First-principles data

RPBE//rev-vdW-DF2 run on the reaction HCO* → CH* + O* on Ir(100) finished: forward activation barrier from the adsorbed reactant = 0.65 eV
RPBE ΔSCF on r2SCAN+rVV10 geometries run on clean Al(111), surface Al atom (bonded to 9 Al, and to O of the adsorbate; level with the adsorbate-free surface's top heavy atom; one of 4 alike) beside the adsorbed product of the step O2 → O* + O* (O2 dissociates at its O-O bond), surface coverage 0.91 nm⁻² (remark: its lab check passed, but had no case like this; the product may have lower forms) finished: Al 2p3/2 core-level binding energy relative to E_F (calibrated against one experimental peak) = 73.07 eV, Al 2p3/2 core-level shift with respect to the substrate line = 0.42 eV
transition-state theory on HSE06-D3(BJ)//r2SCAN+rVV10 run on OH-terminated amorphous InGaZnO4 (6.9 OH nm⁻²), reaction OH* + NH3 → NH2* + H2O (surface group's replacement), 1.16 nm² surface cell (remark: not checked against measurements; a higher saddle may lie on the way; one patch of a glass that a learned potential made; the barrier may be largely the molecule's release from another site; the products lie above the transition state) finished: base-10 log of the elementary-step rate constant, in s⁻¹, from the adsorbed initial state at 400 °C = 6.0
DD-r2SCAN + one-dimensional multiphonon theory with HSE06 coupling run on bixbyite In2O3 (Ia-3), F on O's site next to a vacancy of In, on the In site with 6 O neighbours at a mean 2.19 Å, net spin 1 μB at charge -1 and 0 μB at charge -2 (remark: one charge is never the lowest (negative U); the host also self-traps holes; from an extrapolated curve; other routes probably dominate; such values missed their lab check badly, and real capture can be far faster) finished: direct multiphonon hole capture cross-section at room temperature, charge state -2 = 6.5e-17 cm²
ωB97M-V//ωB97X-D3(BJ) run on gas-phase dissociation ScH(iPr)2 → Sc(iPr)2 + H (remark: not checked against measurements) finished: bond strength (BDE, 0 K) = 3.33 eV
PBEsol on HSE06 geometries run on sapphire (Al2O3), O_i-Y_Al associate, charge -1, spin 1/2, about C1 symmetry, nucleus: Al with 6 O at 1.84 to 2.04 Å, 1.9 Å from the atom with the most spin (remark: this charge is never the stable one; the isotropic part lacks core polarization) finished: ²⁷Al isotropic hyperfine coupling constant = -11.3 MHz, ²⁷Al anisotropic hyperfine constant b (A∥ = a + 2b) = 0.73 MHz
DFT-r2SCAN run on RuTi (Pm-3m, #221), interstitial C diffusion, C surrounded by 2 Ti and 2 Ru at the rate-determining saddle point for three-dimensional diffusion finished: nearest C–Ti separation = 1.94 Å, nearest C–Ru separation = 1.99 Å, distance between the C atom and the closest Ti site of the perfect lattice = 1.62 Å, jump length λ of the carbon atom = 1.53 Å
optB88-vdW//rev-vdW-DF2 run on the reaction Rh(CH2CHCH2)(CO)2* → Rh(CH2CHCH)(CO)2* + H* on Al/Rh-terminated RhAl(110) precovered with 4.0 C2H5 per nm², 1.01 nm² cell (remark: the same calculation in rev-vdW-DF2 missed its lab check on clean surfaces' barriers; the barrier may be too high, as the path starts above the reactants' lowest state; the layer rearranges into a higher form than its reference, and a lower one may exist) finished: transition-state energy referenced to the vapour-phase reactant = -0.66 eV, change in transition-state energy from the clean surface, with both energies relative to the gas = 1.04 eV
DFT-HSE06 run on w-AlN, C_N-C_N associate, charge +3, spin 1/2, about Cs symmetry, nucleus: Al with 3 N at 1.85 Å and 1 C at 2.24 Å, 3.15 Å from the atom with the most spin, mean of 2 alike finished: ²⁷Al quadrupolar coupling constant = 20.2 MHz, asymmetry parameter η = 0.05, Voronoi spin population of the atom = 0.021 electrons, PAW-sphere s spin population of the atom = 0.001 electrons, integrated p spin density inside the atomic PAW sphere = 0.005 electrons, integrated d spin density inside the atomic PAW sphere = 0.003 electrons
LAK with a full core hole on r2SCAN geometries run on amorphous gallium zinc oxide with an atomic Ga:Zn ratio of 5:1, O atom (neighbours Ga at 1.84 Å (which has 4 O), Ga at 1.90 Å (5 O), Ga at 2.05 Å (5 O)), pristine structure from quench run 8, 1 eV line broadening, absolute energy scale set by the measured peak of ZnO (remark: not checked against measurements; a learned potential made the glass) finished: X-ray absorption cross-section σ at O K-edge peak 1 of 3 = 1.01 Mb, X-ray absorption cross-section σ at the 2nd of 3 O K-edge peaks = 0.80 Mb, photoabsorption cross-section σ at the 3rd of 3 O K-edge peaks = 0.33 Mb
HSE06 + one-dimensional multiphonon theory run on m-HfO2, H_i-Ta_Hf associate, spin magnetic moments of 0 and 1 μB in charge states 0 and -1, respectively (remark: near or past the s-wave limit, so it only shows fast capture; such values missed their lab check badly, and real capture can be far faster) finished: electron-capture cross section of the 0 charge state at room temperature, direct multiphonon process = 2.2e-14 cm², electron-capture cross section of the 0 charge state at 150 K, direct multiphonon process = 3.5e-14 cm², electron-capture cross section of the 0 charge state at 450 K, direct multiphonon process = 1.6e-14 cm², nonradiative electron capture coefficient at room temperature, direct multiphonon emission, for a center initially in charge state 0 = 2.1e-07 cm³/s, activation energy of the electron capture cross-section near 300 K, charge state 0 = -0.02 eV
LC-ωPBE-D3(BJ)/SMD//B3LYP-D4 run on In-O bond breaking by acid hydrolysis (H3O⁺, aqueous) in the InF2(H2O)-OIn(OH)2(H2O) cluster model of In2O3, 3 extra explicit H2O, [etchant] = 1 M, hydrolysis pathway (remark: this method missed its lab check; the change with temperature is unreliable; the metal has fewer neighbors than in many solids, so may react far more easily than its film; the metal may hold too few waters; ωB97M-V's barriers on metals are below measured ones; forms with a further bridge, which can be much lower, were left out) finished: common logarithm of the transition-state theory (TST) rate per bond per second in 1 molar etchant at 80 °C = 5.8, common logarithm of the transition-state theory (TST) rate per bond per second in 1 molar etchant at 160 °C = 7.0
optB88-vdW//rev-vdW-DF2 run on dissociation of adsorbed AlCl2 into adsorbed AlCl and Cl on Rh(100) (remark: the same calculation in rev-vdW-DF2 missed its lab check) finished: forward activation barrier from the adsorbed reactant = 0.03 eV
DFT-r2SCAN run on amorphous gallium zinc oxide with an atomic Ga:Zn ratio of 2:1, Ga atom (bonded to 5 O at 1.84 to 2.04 Å), defect-free quenched configuration #8 (remark: such values missed their lab check; a learned potential made the glass; the sign means little, as η is near 1) finished: NQCC C_Q for Ga-71 = 11.3 MHz, electric field gradient asymmetry parameter = 0.99
transition-state theory with Eckart tunneling on ωB97M-V//ωB97X-D3(BJ) run on the gas-phase protolysis BBr2OCH3 + CH3OH → BBr(OCH3)2 + HBr (remark: this method missed its lab check on rates) finished: log10 P_rxn (per collision, T = 100 °C, high-pressure limit) = -6.2, log10 P_rxn (per collision, T = 200 °C, high-pressure limit) = -6.1, log10 P_rxn (per collision, T = 300 °C, high-pressure limit) = -6.0, log10 P_rxn (per collision, T = 400 °C, high-pressure limit) = -6.0
DFT-HSE06 run on wurtzite BeO, v_Be-F_O associate, energetically preferred configuration in each charge state (remark: the spin is unsure; not checked against measurements) finished: formation enthalpy change ΔH_f of the defect (q = +1, E_F = E_VBM) at -1.5% hydrostatic volumetric strain = 53 meV, formation enthalpy change ΔH_f of the defect (q = +1, E_F = E_VBM) at +1.5% hydrostatic volumetric strain = -67 meV, change in defect formation energy at -2% biaxial strain in the (001) plane for charge state +1, with the Fermi level at the VBM = 124 meV, change in defect formation energy at +2% biaxial strain in the (001) plane for charge state +1, with the Fermi level at the VBM = -88 meV, strain-induced shift in formation energy for the lowest-energy defect orientation, uniaxial stress along [100], -1% strain, q = +1, E_F = E_VBM = -5 meV, strain-induced shift in formation energy for the lowest-energy defect orientation, uniaxial stress along [100], +1% strain, q = +1, E_F = E_VBM = -22 meV
rev-vdW-DF2 run on clean W(110), band of the C-C stretch of CH3 bonded to C (mixed with the wag of CH2 bonded to C and Ru; rock of CH2 bonded to C and Ru; the higher in wavenumber of 2 such; one mode per cell) at the reacting site after the step Ru(dmbd)(CO)3 → Ru(dmbd)(CO)2* + CO* (dmbd = 2,3-dimethylbutadiene), 1.1 nm² supercell (remark: not checked against measurements; the product may have lower forms) finished: out-of-plane IR intensity per cell = 0.0 km/mol
TASK on r2SCAN geometries run on cubic ZnS (F-43m) doped with Cl on 3.12% of the S sites (8.0×10²⁰ cm⁻³), neutral dopants in a periodic supercell, undoped r2SCAN lattice parameters, without SOC (remark: not checked against measurements) finished: no. of mobile electrons per dopant atom = 1
HSE06 (relaxed in HSE06) run on a-In-Sn-O (In:Sn = 5:1) containing an H_i defect (remark: a learned potential made the glass; not checked against measurements; the RPA puts such levels lower in energy; some of its traps are shallow in r2SCAN, and may ionise in a larger cell) finished: σ[ε(+1/-1)] over samples, each charge at its lowest-energy site = 0.20 eV
harmonic transition-state theory on rev-vdW-DF2 run on chd* → cyclo[CH2CHCHCHCHCH]* + H* on Mo(110) at a CH2CHCH2 precoverage of 2.7 nm⁻², 1.12 nm² cell, chd: 1,3-cyclohexadiene (remark: this method missed its lab check on clean surfaces' barriers; the layer rearranges into a higher form than its reference, and a lower one may exist; any barrier to entering the layer is left out; may be too fast, as any rise to the separated fragments isn't counted) finished: log10 of the unblocked reaction probability per gas-surface encounter at 300 °C (no blocking by the layer) = 0.0
DFT-PBEsol run on lutetium-doped HfO2 in the polar Pca2_1 phase, Lu on 6.25% of cation sites with compensating V_O on 1.56% of O sites, polar-phase (111) in-plane lattice, ε_∥ = -2%, this phase in its lowest-energy epitaxial orientation, single quasirandom Hf30Lu2O63 supercell (remark: not checked against measurements) finished: ΔE relative to the polar Pca2_1 film = -0.8 meV per formula unit
DFT-HSE06 run on sinoite (Si2N2O), Cr_Si, spin magnetic moments of 1 and 2 μB in charge states +1 and 0, respectively (remark: such barriers missed their lab check, and real ones can be far lower) finished: ΔE_b for hole capture, q = 0 (classical, from potential energy curves along the configuration coordinate) = 0.00 eV, activation barrier for capture of a hole at charge 0, Marcus model = 0.00 eV
DFT-r2SCAN run on amorphous In-Ga-Zn oxide (In:Ga:Zn = 2:1:2), Zn atom (with a share of the trapped electrons; neighbours O at 1.94, 2.04 and 2.06 Å; nearest metal Zn at 2.44 Å; 4.71 Å from the defect) at interstitial H (charge -1; as a hydroxyl; nearest metals Zn at 2.6 Å, In at 2.6 Å, In at 2.9 Å, In at 2.9 Å and In at 3.0 Å) (remark: not checked against measurements; a learned potential made the glass; it may ionize in a larger cell; metals trap two of the electrons, and in HSE06 such forms are almost never as stable as charge +1; without the cell's charged background, about 0.2 eV higher per unit of positive charge; with the core hole its sign may differ) finished: initial-state Zn 1s binding energy relative to the average for zinc in the defect-free film = 0.64 eV, change in the atom's initial-state Zn 1s binding energy on introducing the defect = 0.39 eV
r2SCAN+rVV10 run on substitutional cerium at the Zr site in the 180° polarization domain wall lying on (010) in Pca2_1 ZrO2, defect of charge 0 at (0, 0, 0) in paraelectric parent coordinates, one per 54 Å² of Pbca-like wall, tetragonal pattern inverted, polar layers unshifted, oxygen traversing the cation plane as the wall advances (remark: not checked against measurements) finished: domain-wall step barrier through the defect, easier direction = 0.712 eV, activation energy of the single wall step that crosses the defect, taken in the harder direction = 0.758 eV, overall DW propagation barrier across the defect site (easier direction) = 0.740 eV, overall activation energy for the domain wall to cross the defect, harder direction = 0.758 eV, total barrier to moving the same area of domain wall with no defect present = 0.656 eV
PBEsol on HSE06 geometries run on zincblende GaP, H_i-Zn_Ga associate, net charge -1, electron spin 1/2, roughly Cs local symmetry (remark: this charge is never the stable one) finished: total spin-up minus spin-down population of the Ga atoms = 0.41 electrons, total spin-up minus spin-down population of the H atoms = 0.18 electrons, total spin-up minus spin-down population of the P atoms = 0.38 electrons, total spin-up minus spin-down population of the Zn atoms = 0.03 electrons
HSE06 ΔSCF on r2SCAN geometries run on amorphous indium gallium oxide with an atomic In:Ga ratio of 1:2, Ga atom (neighbours O at 1.79, 1.85, 1.86 and 1.99 Å; nearest metal Ga at 2.84 Å; 2.8 Å from the defect) at an O vacancy (charge +2; the missing O was bonded to 3 Ga; nearest metals Ga at 1.8 Å, Ga at 2.1 Å, Ga at 2.8 Å, In at 3.1 Å and Ga at 3.5 Å) (remark: not checked against measurements; a learned potential made the glass; without the cell's charged background, about 0.2 eV higher per unit of positive charge) finished: Ga 2p BE shift vs. mean Ga BE of the defect-free film = 0.02 eV
r2SCAN+rVV10 run on vacuum-separated Hf0.5Zr0.5O2 (011) slab containing 8 cation layers and constructed from the monoclinic structure (space group P21/c), ordered in alternate Hf and Zr planes, surface peroxide formed by adding 3 O per face to a 38 Å² cell (remark: not checked against measurements) finished: mean cation q_Bader (cation layer 7 from the higher-E_vac face) = 2.64 e, mean cation q_Bader (cation layer 8 from the higher-E_vac face) = 2.61 e
CCSD(T)//ωB97X-D3(BJ) run on gas-phase oxidative addition IrCp + HI → IrHCpI (remark: the same calculation in ωB97M-V missed its lab check on activation energies; strong spin-orbit coupling is left out; its basis overbinds saddles with such heavy atoms, so the barrier is probably too low) finished: enthalpic barrier at 298 K from infinitely separated reactants along the triplet reaction path = -116.8 kJ mol⁻¹
PBE0-D3(BJ) on r2SCAN+rVV10 geometries run on Si4O5N2 (amorphous), reaction Si-O + HCl → Si-Cl + H-O of one molecule with one Si-O bond, lowest of all such bonds tested (remark: the same calculation in r2SCAN+rVV10 missed its lab check on reaction energies; a learned potential made the glass) finished: energy of the product minus that of the free molecule plus the empty glass = -0.51 eV
ωB97M-V//r2SCAN+rVV10 run on fluorinated monoclinic ZrO2(-111), with 18.0 F per nm², ligand transfer F* + AlH(CH3)2 → H* + AlF(CH3)2, which hands H to a top Zr atom (originally bonded to 5 F and 3 O), 1.33 nm² cell (remark: not checked against measurements; the starting site has a lower form; the surface is metastable, as it has a lower form) finished: E_ads of the reactant prior to reaction (more negative = stronger binding) = -1.70 eV, energy of the adsorbed products relative to the separated reactants, before desorption = -1.12 eV, energy of reaction from isolated reactants to desorbed products, with the surface in its most stable structure found = -0.01 eV
binary-encounter-Bethe (BEB) theory on G0W0 levels//ωB97X-D3(BJ) run on gaseous MoOCl(NMe2), name: chloro(dimethylamido)oxomolybdenum (remark: not checked against measurements; a ground state's spin is unsure) finished: total ionisation cross section σ_ion for 50 eV electrons = 17.4 Å², total ionisation cross section σ_ion for 70 eV electrons = 18.4 Å², total ionisation cross section σ_ion for 100 eV electrons = 18.0 Å², total ionisation cross section σ_ion for 200 eV electrons = 14.4 Å², total ionisation cross section σ_ion for 500 eV electrons = 8.55 Å², total ionisation cross section σ_ion for 1000 eV electrons = 5.20 Å²
r2SCAN+rVV10 run on (100) HfF4 with one additional HfF4 unit, reaction HfH4* → HfH4(g) at the added Hf atom (originally bonded to 6 F), surface unit cell of 1.52 nm² (remark: not checked against measurements) finished: energy to desorb the etch product = 3.96 eV